First-principles data

formula & symmetry & case & theory & remark & isotropic part of the ¹¹⁵In hyperfine interaction [MHz] & anisotropic ¹¹⁵In hyperfine interaction constant b (A∥ = a + 2b) [MHz] \\
\hline
bixbyite In2O3 & Ia-3, no. 206 & substitutional Ir on the In site, charge +1, spin 1/2, on the In site with 6 O at a mean 2.18 Å, about Ci symmetry, nucleus: In with 6 O at 2.13 to 2.24 Å, 3.35 Å from the atom with the most spin, mean of 2 alike & r²SCAN on HSE06 geometries & the isotropic part lacks core polarization & -24.2 & 0.29 \\
zincblende InP & - & substitutional N on the P site paired with a P antisite on the In site, charge +1, spin 1/2, about C3v symmetry, nucleus: In with 1 N at 2.21 Å and 3 P at 2.56 to 2.58 Å, 2.21 Å from the atom with the most spin, mean of 3 alike & hybrid DFT (HSE06) & this charge is never the stable one; the isotropic part lacks core polarization & -165 & -4.22 \\
ZnGaInO4 & P2/m, no. 10 & interstitial N atom, Ga and Zn ordered in rows, charge 0, spin 1/2, about Cs symmetry, nucleus: In with 5 O at 2.16 to 2.19 Å and 1 N at 2.18 Å, 2.18 Å from the atom with the most spin & hybrid DFT (HSE06) & the isotropic part lacks core polarization & -137 & -3.78 \\